DFT results

formula	symmetry	system	functional	result
dhcp aluminum	-	+0.75% shear deformation between [11̄00] and [112̄0]	PET-MAD-S 1.6 (machine-learned potential)	strain energy Es 0.082 meV per atom; τ_shear 0.221 GPa
IrCoAl2	P4/mmm	-	MACE-MPA-0 (machine-learned potential)	mean atomic volume 12.7 A^3/atom